Simulation summary

Compound & Method & Remark & Perpendicular height of the H atom above the sheet's outermost atomic plane for q = -1 [angstrom] & Q$_{B}$(H) at q = -1 [e] \\
\hline
hydrogen adatom on free-standing single-layer 1T-HfSe$_{2}$ & HSE06 & such sites, shapes and spins missed their lab check & 0.62 & -0.37 \\